HSE06 run on MoMnF₅ (space group C2/c) finished: sizes of the largest moments within atomic spheres (Mn) = 4.17 μB, sizes of the largest moments within atomic spheres (Mo) = 1.71 μB